Simulation summary

Crystal, Symmetry, Case, Method, Remark, Result
NbWMoCo5, Amm2, -, r2SCAN+rVV10, -, electronic density of states near the Fermi level (within about 0.4 eV) 0.872 states/eV per atom; spin polarisation in the vicinity of the Fermi level -7.71 %; largest atomic spin magnetic moment 1.382 Bohr magnetons
Sr2Ag5Ga3, "P-4m2, no. 115", -, r2SCAN+D4, -, electronic density of states near the Fermi level (within about 0.4 eV) 0.319 states/eV per atom
CaSn2Sb, "P4/mmm, no. 123", "neutral O in an interstitial position, supercell of 32 atoms", r2SCAN+SOC, -, electronic density of states near the Fermi level (within about 0.4 eV) 0.442 states/eV per atom
In (indium metal), "I4/mmm, no. 139", -, r2SCAN-L, -, electronic density of states near the Fermi level (within about 0.4 eV) 0.472 states/eV per atom
CrNiGe, "Cmcm, no. 63", -, r2SCAN, -, electronic density of states near the Fermi level (within about 0.4 eV) 0.498 states/eV per atom; largest atomic spin magnetic moment 3.127 Bohr magnetons
Mg3Y3AgCuZn, "P3, no. 143", "Sn replacing Zn, 1 of 6 replaced", PBEsol, -, electronic density of states near the Fermi level (within about 0.4 eV) 0.816 states/eV per atom
ordered In4.5Ga0.5Sn, "Pmmm, no. 47", -, LDA, "doubtful: the k-mesh, or the interpolation on it, may be too coarse", electronic density of states near the Fermi level (within about 0.4 eV) 0.389 states/eV per atom
Hf3CuGa3, "C2/m, no. 12", "Ta replacing Hf (9-fold site), 8.33% Ta doping", PBEsol, -, electronic density of states near the Fermi level (within about 0.4 eV) 0.558 states/eV per atom
BaFe2Al9, P6/mmm, "Mn substituting for Fe, 16.7% Mn", PBEsol, -, electronic density of states near the Fermi level (within about 0.4 eV) 0.570 states/eV per atom; spin polarisation in the vicinity of the Fermi level -9.29 %; net magnetic moment of the simulation cell (spin only) 2.005 Bohr magnetons; largest atomic spin magnetic moment 1.160 Bohr magnetons
Cs2KTiF6, "Fm-3m, no. 225", "neutral Cu in an interstitial position, supercell of 30 atoms", r2SCAN, -, electronic density of states near the Fermi level (within about 0.4 eV) 0.149 states/eV per atom; spin polarisation in the vicinity of the Fermi level 92.37 %; net magnetic moment of the simulation cell (spin only) 2 Bohr magnetons; largest atomic spin magnetic moment 0.809 Bohr magnetons
Ge5Si2C9, "P1, no. 1", -, HSE06, -, electronic density of states near the Fermi level (within about 0.4 eV) 0.124 states/eV per atom
Ni3Si (trinickel silicide), "Pm-3m, no. 221", "Re replacing Si, 12.5% Re doping", HSE06, -, electronic density of states near the Fermi level (within about 0.4 eV) 0.334 states/eV per atom